Within HSE06, Ruddlesden–Popper antiperovskite Li7O2Br3 is found to have a calculated least direct gap of 6.22 eV.

Within r2SCAN+rVV10, the (102) surface of chalcopyrite lithium indium ditelluride is found to have a surface energy of 0.45 J/m².

Within r²SCAN, hafnium selenide (Hf3Se4) in P6_3/m is found to have a calculated band gap of 0.00 eV.

Within r²SCAN, the (001) surface of C38-type manganese aluminum germanide is found to have a work function of 4.65 eV.

BaSrSiS4 in P21/m was studied in r2SCAN+rVV10, where its bulk modulus equals 39 GPa.

Within r²SCAN, the (10-17) surface of NaVO2 in R-3m is found to have a surface energy of 1.11 J/m².

Within r²SCAN, Tb2Rh3Ga5 in Ibam is found to have a density of 9.17 g/cm³, an energy above competing phases of -33 meV/atom and a states at Fermi level of 0.38 per eV per atom.

Within r²SCAN, magnesium tungsten nitride (Mg3WN4) in Pmn2_1 (gap: G0W0, wavelength: 589, thickness: 500) is found to have a calculated Kane energy of the transition across the least direct gap of 1.23 eV.

Within r²SCAN, magnesium zirconium nitride (Mg4ZrN4) in P-1 is found to have a density of 3.53 g/cm³, an energy above competing phases of 115 meV/atom and a cohesive energy of 4.63 eV/atom.

B2 C6 Ca1 in Amm2 was studied in AFQMC on cohesion (against r2SCAN), where its correction by AFQMC to the cohesive energy equals -0.17 eV per atom.

Within r²SCAN, the (10-1) surface of intermetallic Hf3Zr2Ni2 in C2/m (NM calculation) is found to have a surface energy of 1.87 J/m².

Within r2SCAN+rVV10, RbZnCl3 in Cmc21 is found to have a shear modulus of 7 GPa and a Young's modulus of 17 GPa.

Within r2SCAN+rVV10, As4 Be1 Cd1 Ge2 in I-4 is found to have a shear modulus of 42 GPa and a Young's modulus of 104 GPa.

C1 S2 Sc3 in Immm was studied in r²SCAN, where its volume equals 16.1 Å³ per atom.

barium indium telluride (BaIn4Te7) in Pmn2_1 was studied in HSE06, where its formation energy equals -0.70 eV per atom.

The (021) surface of Ba1 F1 Se1 in C2/m was studied in r2SCAN+rVV10, where its surface energy equals 0.60 J/m².